an NbOI2-type monolayer of NbOFCl (Cl and F on alternate bridges, with the metals paired across Cl), uniform polarization reversal at fixed lattice by DFT-r2SCAN (remark: not checked against measurements) → polarization reversal barrier 16.60 meV per 8-atom cell